We ran r2SCAN+rVV10 on the etch step (*O)3Si(OCH3) + HF(g) → (*O)2SiF(OCH3) + *OH (HF breaking the Si-O back bond) on α-cristobalite SiO2(101) with 4.9 OCH3 per nm² (1.63 nm² cell) and found that its Si-F distance at the transition state (a bond that the reaction forms) is 1.96 Å, its O-H distance at the transition state (a bond that the reaction forms) is 1.09 Å, its scissile F–H bond length in the transition structure is 1.28 Å, its scissile Si–O bond length in the transition structure is 1.78 Å and its TS imag. freq. (lower limit) is 459 cm-1.